{"formula": "initially bare Mo(110), then modified (added H: 28.6 per nm²)", "case": "recoil ejection of MoH2 from the surface, kick along the outward normal to the group MoH2 as a whole, which has 6 Mo-Mo and 5 Mo-H bonds to the surface and whose Mo lies 1.59 Å below the highest atom, 0.84 nm² cell at 0 K, one trajectory after a recoil of 6.639 eV, the departing fragment being the kicked atoms with any ligands that hung on them, less any that have broken away", "xc": "r²SCAN molecular dynamics", "force opposing the fragment's departure at 16.19 fs [eV/Å]": 2.55, "force opposing the fragment's departure at 31.59 fs [eV/Å]": 2.89, "force opposing the fragment's departure at 49.19 fs [eV/Å]": 2.98, "force opposing the fragment's departure at 73.39 fs [eV/Å]": 1.84, "force opposing the fragment's departure at 104.42 fs [eV/Å]": 1.22, "force opposing the fragment's departure at 145.54 fs [eV/Å]": 1.09}
{"formula": "fluorinated alpha-Al2O3 (1-102) bearing 8.2 on-top F/nm² and 8.2 bridge-bonded F/nm²", "case": "recoil ejection of AlF from the surface, kick along the outward normal to the group AlF as a whole with ligands that it shared with its neighbours, which has 5 Al-O and 2 F-Al bonds to the surface and whose Al lies 3.19 Å below the highest atom, 1.22 nm² cell at 0 K, one trajectory after a recoil of 21.16 eV, the departing fragment being the kicked atoms with any ligands that hung on them, less any that have broken away", "xc": "r²SCAN molecular dynamics", "force opposing the fragment's departure at 5.82 fs [eV/Å]": 9.25, "force opposing the fragment's departure at 12.35 fs [eV/Å]": 9.88, "force opposing the fragment's departure at 20 fs [eV/Å]": 5.90, "force opposing the fragment's departure at 28.07 fs [eV/Å]": 2.31, "force opposing the fragment's departure at 37.5 fs [eV/Å]": 1.79, "force opposing the fragment's departure at 47.71 fs [eV/Å]": 1.32}
{"formula": "initially bare W(110), then modified (added H: 28.3 per nm²)", "case": "recoil ejection of WH from the surface, kick along the outward normal to the group WH as a whole, which has 10 W-W and 4 W-H bonds to the surface and whose W lies 1.73 Å below the highest atom, 0.85 nm² cell at 0 K, one trajectory after a recoil of 11.28 eV, the departing fragment being the kicked atoms with any ligands that hung on them, less any that have broken away", "xc": "r²SCAN molecular dynamics", "force opposing the fragment's departure at 16.19 fs [eV/Å]": 2.80, "force opposing the fragment's departure at 31.8 fs [eV/Å]": 4.46, "force opposing the fragment's departure at 50.73 fs [eV/Å]": 3.88, "force opposing the fragment's departure at 71.3 fs [eV/Å]": 2.90, "force opposing the fragment's departure at 96.99 fs [eV/Å]": 2.32, "force opposing the fragment's departure at 130.39 fs [eV/Å]": 1.87}
{"formula": "Cl/Al(111) at a coverage of 14.5 atoms/nm²", "case": "recoil ejection of Cl from the surface, kick along the outward normal to the Cl atom, which has 1 Cl-Al bond to the surface and is outermost, 0.83 nm² cell at 0 K, one trajectory after a recoil of 4.307 eV, the departing fragment being the kicked atoms with any ligands that hung on them, less any that have broken away", "xc": "r²SCAN molecular dynamics", "force opposing the fragment's departure at 10.69 fs [eV/Å]": 2.38, "force opposing the fragment's departure at 23.99 fs [eV/Å]": 2.78, "force opposing the fragment's departure at 41.52 fs [eV/Å]": 2.95, "force opposing the fragment's departure at 165.02 fs [eV/Å]": -0.73, "force opposing the fragment's departure at 212.95 fs [eV/Å]": -4.65, "force opposing the fragment's departure at 229.14 fs [eV/Å]": 1.21}
{"formula": "fluorinated m-HfO2(-111) slab with F coverage of 18.3 nm⁻²", "case": "recoil ejection of HfF from the surface, kick along the outward normal to the group HfF as a whole with ligands that it shared with its neighbours, which has 4 Hf-O, 3 Hf-F and 1 F-Hf bonds to the surface and whose Hf lies 2.72 Å below the highest atom, 1.31 nm² cell at 0 K, one trajectory after a recoil of 22.25 eV, the departing fragment being the kicked atoms with any ligands that hung on them, less any that have broken away", "xc": "r²SCAN molecular dynamics", "remark": "may be off, as the trajectory didn't conserve energy well", "force opposing the fragment's departure at 247.39 fs [eV/Å]": 4.88, "force opposing the fragment's departure at 285.38 fs [eV/Å]": 1.11, "force opposing the fragment's departure at 327 fs [eV/Å]": 0.57, "force opposing the fragment's departure at 367.49 fs [eV/Å]": 3.42}
{"formula": "Ru(0001), with a full layer of H in fcc hollows", "case": "recoil ejection of RuH from the surface, kick along the outward normal to the group RuH as a whole with ligands that it shared with its neighbours, which has 9 Ru-Ru, 2 Ru-H and 2 H-Ru bonds to the surface and whose Ru lies 1.04 Å below the highest atom, 1.01 nm² cell at 0 K, one trajectory after a recoil of 8.631 eV, the departing fragment being the kicked atoms with any ligands that hung on them, less any that have broken away", "xc": "r²SCAN molecular dynamics", "force opposing the fragment's departure at 140.86 fs [eV/Å]": 1.41, "force opposing the fragment's departure at 187.72 fs [eV/Å]": 0.68}